DFT results

Compound; Symmetry; Method; Result
RuNi4Al5; P4/mmm; DFT (PBEsol); calculated band gap 0.00 eV
YHfN2; #166; PET-OMat-S (machine-learned potential); formation energy -1.86 eV/atom